DFT results

* CaV2O6 (C2/m), neutral H interstitial, 27-atom cell: DFT-PBEsol cell spin magnetic moment 0.999 Bohr magnetons
* Li2KAgF4 (I-4), Hg substituting for K, 1 in 4: WC (remark: doubtful) cell spin magnetic moment 0.480 Bohr magnetons, largest on-site spin moment 0.148 Bohr magnetons